DFT results

[r²SCAN with spin–orbit coupling] TlRbSbF₅ [Cmcm, orthorhombic]: valence spin splitting = 0.00 meV, valence spin splitting coefficient α = 0.00 eV Å, conduction spin splitting = 0.00 meV, conduction spin splitting coefficient α = 0.00 eV Å
[r²SCAN with spin–orbit coupling] Sc2SiO4(CO3) [P-1]: valence spin splitting = 0.00 meV, valence spin splitting coefficient α = 0.00 eV Å, conduction spin splitting = 0.00 meV, conduction spin splitting coefficient α = 0.00 eV Å
[r²SCAN with spin–orbit coupling] PtAg₂Tl₂O₆ [C2/m, monoclinic]: valence spin splitting = 0.00 meV, valence spin splitting coefficient α = 0.00 eV Å, conduction spin splitting = 0.00 meV, conduction spin splitting coefficient α = 0.00 eV Å
[r²SCAN with spin–orbit coupling] TiNbO4(OH) [Pnma]: valence spin splitting = 0.00 meV, valence spin splitting coefficient α = 0.00 eV Å, conduction spin splitting = 0.00 meV, conduction spin splitting coefficient α = 0.00 eV Å
[r²SCAN with spin–orbit coupling] C6H28As4N2O20Zn4 [P-1]: valence spin splitting = 0.00 meV, valence spin splitting coefficient α = 0.00 eV Å, conduction spin splitting = 0.00 meV, conduction spin splitting coefficient α = 0.00 eV Å
[r²SCAN with spin–orbit coupling] C₁₅H₁₄BrN₃O₂S [P1̄, triclinic]: valence spin splitting = 0.00 meV, valence spin splitting coefficient α = 0.00 eV Å, conduction spin splitting = 0.00 meV, conduction spin splitting coefficient α = 0.00 eV Å
[r²SCAN with spin–orbit coupling] SrGeTeO₆ [P312, trigonal]: valence spin splitting = 2 meV, conduction spin splitting = 0.00 meV
[r²SCAN with spin–orbit coupling] TaTlNa₂O₄ [I4̄2m, tetragonal]: valence spin splitting = 4 meV, conduction spin splitting = 84 meV, conduction spin splitting coefficient α = 0.51 eV Å
[r²SCAN with spin–orbit coupling] Rb3Na3CaBr8 [R-3m]: valence spin splitting = 0.00 meV, valence spin splitting coefficient α = 0.00 eV Å, conduction spin splitting = 0.00 meV, conduction spin splitting coefficient α = 0.00 eV Å
[r²SCAN with spin–orbit coupling] Y₃AsO₇ [Cmcm, orthorhombic]: valence spin splitting = 0.00 meV, valence spin splitting coefficient α = 0.00 eV Å, conduction spin splitting = 0.00 meV, conduction spin splitting coefficient α = 0.00 eV Å
[r²SCAN with spin–orbit coupling] Zn3(TeO3)2Cl2 [C2/m]: valence spin splitting = 0.00 meV, valence spin splitting coefficient α = 0.00 eV Å, conduction spin splitting = 0.00 meV, conduction spin splitting coefficient α = 0.00 eV Å
[r²SCAN with spin–orbit coupling] NaHg2GaF8 [P2/m]: valence spin splitting = 0.00 meV, valence spin splitting coefficient α = 0.00 eV Å, conduction spin splitting = 0.00 meV, conduction spin splitting coefficient α = 0.00 eV Å
[r²SCAN with spin–orbit coupling] C₁₀H₁₆BrN₃ [Cc, monoclinic]: valence spin splitting = 0.00 meV, conduction spin splitting = 0.00 meV
[r²SCAN with spin–orbit coupling] Rb₄P₂Se₉ [C2/c, monoclinic]: valence spin splitting = 0.00 meV, valence spin splitting coefficient α = 0.00 eV Å, conduction spin splitting = 0.00 meV, conduction spin splitting coefficient α = 0.00 eV Å
[r²SCAN with spin–orbit coupling] SnCsF₅ [P4/mmm, tetragonal]: valence spin splitting = 0.00 meV, valence spin splitting coefficient α = 0.00 eV Å, conduction spin splitting = 0.00 meV, conduction spin splitting coefficient α = 0.00 eV Å
[r²SCAN with spin–orbit coupling] AuLiP₂ [Cc, monoclinic]: valence spin splitting = 0.00 meV, valence spin splitting coefficient α = 0.08 eV Å, conduction spin splitting = 2 meV
[r²SCAN with spin–orbit coupling] Ba₂Ge [Pnma, orthorhombic]: valence spin splitting = 0.00 meV, valence spin splitting coefficient α = 0.00 eV Å, conduction spin splitting = 0.00 meV, conduction spin splitting coefficient α = 0.00 eV Å
[r²SCAN with spin–orbit coupling] Na₂S₄O₆·2H₂O [C2, monoclinic]: valence spin splitting = 0.00 meV, conduction spin splitting = 1 meV
[r²SCAN with spin–orbit coupling] Na2Sn(BO3)2 [R-3]: valence spin splitting = 0.00 meV, valence spin splitting coefficient α = 0.00 eV Å, conduction spin splitting = 0.00 meV, conduction spin splitting coefficient α = 0.00 eV Å
[r²SCAN with spin–orbit coupling] CsCu2F7 [C2/c]: valence spin splitting = 0.00 meV, valence spin splitting coefficient α = 0.00 eV Å, conduction spin splitting = 0.00 meV, conduction spin splitting coefficient α = 0.00 eV Å
[r²SCAN with spin–orbit coupling] Zr₂(PO₄)₂(SO₄) (zirconium phosphate sulfate) [Cc, monoclinic]: valence spin splitting = 1 meV, conduction spin splitting = 26 meV
[r²SCAN with spin–orbit coupling] ReSr₃H₇ [P6₃/mmc, hexagonal]: valence spin splitting = 0.00 meV, valence spin splitting coefficient α = 0.00 eV Å, conduction spin splitting = 0.00 meV, conduction spin splitting coefficient α = 0.00 eV Å
[r²SCAN with spin–orbit coupling] C₁₃H₁₅N₃O₂ [P1̄, triclinic]: valence spin splitting = 0.00 meV, valence spin splitting coefficient α = 0.00 eV Å, conduction spin splitting = 0.00 meV, conduction spin splitting coefficient α = 0.00 eV Å
[r²SCAN with spin–orbit coupling] PtGeSeS₂ [C2/m, monoclinic]: valence spin splitting = 0.00 meV, valence spin splitting coefficient α = 0.00 eV Å, conduction spin splitting = 0.00 meV, conduction spin splitting coefficient α = 0.00 eV Å